DFT results

With PBEsol, we obtain for an isolated Cu adatom on 1 ML pseudomorphic Pd/Cu(111) (remark: not checked against measurements; the adatom is metastable, as it's lower once it enters or rearranges the surface; the adatom is partly embedded, or the surface buckles under it; the added element's arrangement is assumed) an Ed (hopping, easiest direction) of 0.077 eV.